Calculated properties

Within HSE06 on r2SCAN geometries, an extra Na atom in hydrogenated amorphous carbon (a-C:H) with 36% H (charge 0, mean over cells) (remark: not checked against measurements; the glass is a bond-switching model; charge or spin leaves the guest in some cells) is found to have a ΔE‡ for 10 Å migration from the lowest-energy site of 1.17 eV. Within PBEsol on r2SCAN geometries, interstitial In in amorphous Si₂N₂O (charge state +1, averaged over cells) (remark: not checked against measurements; a learned potential made the glass; a lower path may be missing) is found to have a ΔE‡ for 10 Å migration from the lowest-energy site of 4.24 eV. Within PBEsol on r2SCAN geometries, an extra Na atom in hydrogenated amorphous silicon nitride (SiN:H) with 20% H (charge +1, mean over cells) (remark: not checked against measurements; the glass is a bond-switching model; the guest binds to a flaw of the glass in some cells) is found to have a ΔE‡ for 10 Å migration from the lowest-energy site of 1.24 eV. interstitial La in amorphous ZrO₂ (charge state +3, averaged over cells) was studied in HSE06 on r2SCAN geometries (remark: not checked against measurements; a learned potential made the glass; a lower path may be missing; a saddle is unconfirmed), where its ΔE‡ for 10 Å migration from the lowest-energy site equals 6.91 eV. an extra K atom in hydrogenated amorphous silicon nitride (SiN:H) with 20% H (charge 0, mean over cells) was studied in DFT-r2SCAN (remark: not checked against measurements; the glass is a bond-switching model; charge or spin leaves the guest in some cells; a lower path may be missing; the guest binds to a flaw of the glass in some cells), where its ΔE‡ for 10 Å migration from the lowest-energy site equals 2.20 eV. Within DFT-r2SCAN, interstitial Cu in amorphous GeO₂ (charge state 0, averaged over cells) (remark: not checked against measurements; a learned potential made the glass) is found to have a ΔE‡ for 10 Å migration from the lowest-energy site of 1.69 eV. Within PBEsol on r2SCAN geometries, an excess La atom dissolved in fluorosilicate glass (SiOF) at 7% F (charge state +1, averaged over cells) (remark: not checked against measurements; the glass is a bond-switching model; charge or spin leaves the guest in some cells; a lower path may be missing) is found to have a ΔE‡ for 10 Å migration from the lowest-energy site of 2.16 eV. interstitial Na in amorphous Al₂SiO₅ (charge state +1, averaged over cells) was studied in HSE06 on r2SCAN geometries (remark: not checked against measurements; a learned potential made the glass), where its ΔE‡ for 10 Å migration from the lowest-energy site equals 1.60 eV. an excess Mg atom dissolved in fluorosilicate glass (SiOF) at 7% F (charge state +2, averaged over cells) was studied in r2SCAN+rVV10 on r2SCAN geometries (remark: not checked against measurements; the glass is a bond-switching model), where its ΔE‡ for 10 Å migration from the lowest-energy site equals 1.21 eV. an extra Al atom in amorphous sp²-bonded BN (charge state +1, averaged over cells) was studied in HSE06 on r2SCAN geometries (remark: not checked against measurements; the glass is a bond-switching model; an electronic state is unsure; may be too low, as a lower state was found; a lower path may be missing), where its ΔE‡ for 10 Å migration from the lowest-energy site equals 5.16 eV. Within DFT-r2SCAN, an extra Li atom in amorphous ZnSnO3 (charge +1, mean over cells) (remark: not checked against measurements; a learned potential made the glass) is found to have a ΔE‡ for 10 Å migration from the lowest-energy site of 1.55 eV. Within r2SCAN+rVV10 on r2SCAN geometries, interstitial In in a-C:H (36 at.% H) (charge state +1, averaged over cells) (remark: not checked against measurements; the glass is a bond-switching model) is found to have a ΔE‡ for 10 Å migration from the lowest-energy site of 1.75 eV. Within r2SCAN+rVV10 on r2SCAN geometries, an interstitial In atom in amorphous SiOC with 9% C and no H (charge state +1, averaged over cells) (remark: not checked against measurements; the glass is a bond-switching model; a lower path may be missing) is found to have a ΔE‡ for 10 Å migration from the lowest-energy site of 1.42 eV. Within DFT-r2SCAN, an extra Cd atom in organosilicate glass (SiCOH) with CH2 as a quarter of its bridges (charge 0, mean over cells) (remark: not checked against measurements; the glass is a bond-switching model; a saddle is unconfirmed) is found to have a ΔE‡ for 10 Å migration from the lowest-energy site of 1.03 eV. interstitial Sb in amorphous InGaZnO₄ (charge state +5, averaged over cells) was studied in DFT-r2SCAN (remark: not checked against measurements; a learned potential made the glass; a saddle is unconfirmed; a lower path may be missing), where its ΔE‡ for 10 Å migration from the lowest-energy site equals 5.57 eV. Within DFT-r2SCAN, an extra Cu atom in silicon-rich hydrogenated amorphous silicon nitride (SiN:H) with 13% H (charge 0, mean over cells) (remark: not checked against measurements; the glass is a bond-switching model; the guest binds to a flaw of the glass in some cells) is found to have a ΔE‡ for 10 Å migration from the lowest-energy site of 1.41 eV.